First-principles data

an As dangling bond (backed by one As, one Ga and one In) with added SH near the interface of Al2O3 on As-terminated In0.5Ga0.5As(001), 1.3 Å into the In0.5Ga0.5As from interface 2, the lower As-terminated (001) face of In0.5Ga0.5As against Al2O3
functional: DFT-r2SCAN
remark: one site in one model; shallow levels aren't counted; a lower structure may be missing; the passivant also bonds to other atoms; a nearby site is lower; a lower state of another sort isn't counted
stable charge state across the In<sub>0.5</sub>Ga<sub>0.5</sub>As band gap: 0.00 e